First-principles data

r2SCAN+rVV10 predicts that C10H12Cu2N10O2 (P21/c) has a m*$_{DOS}$ (electrons) of 17 mₑ, an effective density of states in the conduction band at 300 K of 1.8e+21 per cm³, an E(next same-spin CB) − E(lowest CB) of 0.00 eV, a hole mass of 22 mₑ, a valence band DOS mass of 12 mₑ and a VB effective density of states at 300 K of 1e+21 per cm³.
r2SCAN+rVV10 gives Cu2CrS4 (I-42m) a m*$_{DOS}$ (electrons) of 1.9 mₑ, an effective density of states in the conduction band at 300 K of 6.8e+19 per cm³, an energy separation between the two lowest conduction bands of 0.03 eV, a hole mass of 0.92 mₑ, a valence band DOS mass of 3.0 mₑ and a VB effective density of states at 300 K of 1.3e+20 per cm³.
r2SCAN+rVV10 predicts that the K-Na-Al-Bi compound K$_{2}$NaAlBi$_{2}$ (Ibam, no. 72) has a m*$_{DOS}$ (electrons) of 0.11 mₑ, an effective density of states in the conduction band at 300 K of 9.1e+17 per cm³, an energy separation between the two lowest conduction bands of 0.55 eV, a hole mass of 1.5 mₑ, a valence band DOS mass of 4.7 mₑ and a VB effective density of states at 300 K of 2.5e+20 per cm³.
r²SCAN gives Er(OH)$_{3}$ (P6$_{3}$/m, no. 176) a m*$_{DOS}$ (electrons) of 0.57 mₑ, an effective density of states in the conduction band at 300 K of 1.1e+19 per cm³, an energy separation between the two lowest conduction bands of 1.97 eV, a hole mass of 1.2 mₑ, a valence band DOS mass of 1.4 mₑ and a VB effective density of states at 300 K of 4.1e+19 per cm³.
r2SCAN+U predicts that Fe3CrV4O16 (C2) has a m*$_{DOS}$ (electrons) of 10 mₑ, an effective density of states in the conduction band at 300 K of 8.5e+20 per cm³, an E(next same-spin CB) − E(lowest CB) of 0.01 eV, a valence band DOS mass of 22 mₑ, a VB effective density of states at 300 K of 2.7e+21 per cm³ and a splitting between the top valence band and the next same-spin band of 0.00 eV.
r²SCAN predicts that the sodium promethium chromium oxide NaPmCr$_{2}$O$_{8}$ (I-4m2, no. 119) has a m*$_{DOS}$ (electrons) of 1.2 mₑ, an effective density of states in the conduction band at 300 K of 3.3e+19 per cm³, an energy separation between the two lowest conduction bands of 0.41 eV, a hole mass of 5.2 mₑ, a valence band DOS mass of 6.5 mₑ and a VB effective density of states at 300 K of 4.2e+20 per cm³.
r2SCAN+rVV10 predicts that PbCu$_{2}$(AsO$_{4}$)(OH)$_{3}$·2H$_{2}$O (P2$_{1}$/c, no. 14) has a m*$_{DOS}$ (electrons) of 20 mₑ, an effective density of states in the conduction band at 300 K of 2.2e+21 per cm³, an E(next same-spin CB) − E(lowest CB) of 0.00 eV, a hole mass of 30 mₑ, an in-plane hole effective mass m*$_{h}$,∥ of 30 mₑ and a valence band DOS mass of 12 mₑ.
r2SCAN+rVV10 gives K$_{2}$InCl$_{4}$F (P4/mmm, no. 123) a m*$_{DOS}$ (electrons) of 0.55 mₑ, an effective density of states in the conduction band at 300 K of 1e+19 per cm³, an energy separation between the two lowest conduction bands of 2.56 eV, a hole mass of 1.9 mₑ, a valence band DOS mass of 2.8 mₑ and a VB effective density of states at 300 K of 1.2e+20 per cm³.
r2SCAN+rVV10 gives the potassium cerium scandium sulfide K$_{3}$Ce$_{2}$ScS$_{6}$ (C2/m, no. 12) a m*$_{DOS}$ (electrons) of 1.0 mₑ, an effective density of states in the conduction band at 300 K of 2.6e+19 per cm³, an E(next same-spin CB) − E(lowest CB) of 0.18 eV, a separation between the spin-up and spin-down conduction band minima of 0.10 eV, a hole mass of 46 mₑ and a valence band DOS mass of 14 mₑ.
r2SCAN+rVV10 predicts that ordered Rb$_{2}$CuSb$_{0.5}$P$_{0.5}$ (Amm2, no. 38) has a m*$_{DOS}$ (electrons) of 0.43 mₑ, an effective density of states in the conduction band at 300 K of 7.1e+18 per cm³, an energy separation between the two lowest conduction bands of 0.30 eV, a hole mass of 1.9 mₑ, a valence band DOS mass of 3.7 mₑ and a VB effective density of states at 300 K of 1.8e+20 per cm³.
r²SCAN predicts that Rb$_{2}$H$_{7}$P$_{3}$O$_{9}$ (P-1, no. 2) has a m*$_{DOS}$ (electrons) of 2.2 mₑ, an effective density of states in the conduction band at 300 K of 8.1e+19 per cm³, an energy separation between the two lowest conduction bands of 0.18 eV, a hole mass of 23 mₑ, a valence band DOS mass of 15 mₑ and a VB effective density of states at 300 K of 1.5e+21 per cm³.
r²SCAN gives the indium sulfide In$_{2}$S$_{3}$ (P2$_{1}$/m, no. 11) a m*$_{DOS}$ (electrons) of 0.22 mₑ, an effective density of states in the conduction band at 300 K of 2.6e+18 per cm³, an energy separation between the two lowest conduction bands of 0.41 eV, a hole mass of 1.8 mₑ, a valence band DOS mass of 6.5 mₑ and a VB effective density of states at 300 K of 4.2e+20 per cm³.